Simulation summary

An O atom (bonded to 1 In, 1 Ga and 1 Zn; 3.12 Å from the defect) at interstitial H (charge -1; as a hydroxyl; nearest metals Zn at 2.4 Å, Zn at 2.5 Å, Ga at 2.5 Å, Ga at 2.5 Å and In at 2.8 Å) in amorphous InGaZnO4 was studied in DFT (r2SCAN) (remark: not checked against measurements; a learned potential made the glass; metals trap two of the electrons, and in HSE06 such forms are almost never as stable as charge +1; without the cell's charged background, about 0.2 eV higher per unit of positive charge; with the core hole its sign may differ), where its ΔEB(O 1s, initial state) with respect to the pristine-film O average equals -0.60 eV and its O 1s BE shift (initial state only, same atom, defective minus pristine) equals -0.10 eV.